Computed values

According to PBEsol, La6P4SeS (space group C2/m, no. 12) has a formation energy from the elements of -1.8 eV/atom.

According to BEEF-vdW, Ba2CaZn (space group Cmm2) has an atomic volume of 43 Å^3/atom.

According to r2SCAN, BaSrPt2Ga2 (space group P-3m1, no. 164) has an atomic volume of 25 Å^3/atom.

At the SCAN+rVV10 level, Rb2BaSrSb2 (space group P-4m2, no. 115) shows an average electron effective mass of 0.23 mₑ.

At the r2SCAN level, La3CoSn (space group Pm-3m, no. 221) ((111) in-plane biaxial strain of +1.6%) shows a lowest q = 0 optical phonon frequency ν_opt (minus sign if imaginary) of 57.99 cm-1.

According to HSE06+D3(BJ), 2H-WS2 (space group P63/mmc) (-1% uniaxial strain along [1-100]) has a calculated E_g^dir of 2.310 eV. Experiment gives unstrained WS2 (P63/mmc) a smallest direct gap of 2.0 eV (300 K, A exciton transition energy, exciton binding not added).

According to optB86b-vdW, BaSrCaFeO5 (space group Imm2, no. 44) (at 4 GPa) has a N(E) within ~0.2 eV of E_F of 0.376 states/eV per atom, a spin polarization P close to the Fermi level of -85.93 % and a largest atomic spin magnetic moment of 1.885 μ_B.

At the rSCAN level, BaCaIn2Al2Te8 (space group P422, no. 89) ((001) in-plane biaxial strain of -3%) shows a strain energy per atom of 11.16 meV per atom and a ⟨σ_∥⟩ (tension positive) of -1.712 GPa.